{"compound": "Ag6Ge2O7", "space_group": "P21", "method": "DFT-r2SCAN", "electron effective mass along a direction 19° from [100] [m_e]": 0.67, "effective electron mass m*_e (⊥ to that direction) [m_e]": 0.43}
{"compound": "Sc2 Se4 Ti1", "space_group": "C2/m", "method": "DFT-r2SCAN", "Ti–Se nearest-neighbor distance [Å]": 2.64, "Sc–Se nearest-neighbor distance [Å]": 2.66}
{"compound": "Cr1 Rh2 Sc1", "space_group": "P4/mmm", "method": "DFT-r2SCAN", "CIE 1976 lightness": 80, "CIELAB a*": -3, "yellowness (b*)": 8, "metric chroma C*_ab": 8}
{"compound": "Au1 Mn2 Pt1 Sb2", "space_group": "R3m", "method": "DFT-r2SCAN", "number of 3d electrons per manganese atom in filled states": 5.4, "centre of gravity of the occupied Mn 3d states with respect to the Fermi energy [eV]": -3.54, "number of 5d electrons per platinum atom in filled states": 9.1, "centre of gravity of the occupied Pt 5d states with respect to the Fermi energy [eV]": -4.05, "number of 5d electrons per gold atom in filled states": 9.6, "centre of gravity of the occupied Au 5d states with respect to the Fermi energy [eV]": -5.80}